MgTiGe3O9 (P-1)
functional: r²SCAN
shear modulus: 112 GPa
Young's modulus: 284 GPa

ordered ZrGe0.75Si0.25 (Pmm2), (111) facet
functional: r²SCAN
adsorption energy of whole N2 in r2SCAN: -0.57 eV